Simulation summary

Formula  Symmetry  Method  Result
SrSiO2(OH)2  Fdd2  hybrid DFT (HSE06)  theoretical least direct gap 6.91 eV
rhombohedral N$_{6}$Si$_{3}$Ta$_{2}$  R-3m  hybrid DFT (HSE06)  theoretical least direct gap 2.54 eV; theoretical band gap with spin-orbit coupling 1.85 eV
hexagonal Ir$_{31}$Pd$_{4}$Ta$_{5}$  P-6m2  DFT (r2SCAN)  bulk modulus 337 GPa
orthorhombic Cs$_{2}$Se$_{2}$  Pbam  r2SCAN+rVV10  bulk modulus 18 GPa